Simulation summary

| Compound | Space group | System | Functional | Result |
|---|---|---|---|---|
| Ni | Fm-3m | A step (close-packed, with a square microfacet) on the (111) surface, unreconstructed, one layer high, from the vicinal (223) surface with terraces 9.9 Å wide | DFT-PBEsol | decrease in step formation energy per step period upon structural relaxation 51 meV; broken-bond count per step-edge repeat length (terrace contribution subtracted, neighbour cut-off 2.94 Å) 2; periodicity L along the step direction 2.45 Å; height difference between adjacent terraces 2.00 Å |
| Pt | Fm-3m | step along [010] on the (100) surface, unreconstructed, one layer high, from the vicinal (301) surface with terraces 5.9 Å wide | DFT-PBEsol | decrease in step formation energy per step period upon structural relaxation 250 meV; broken-bond count per step-edge repeat length (terrace contribution subtracted, neighbour cut-off 3.32 Å) 2; periodicity L along the step direction 3.92 Å; height difference between adjacent terraces 1.96 Å |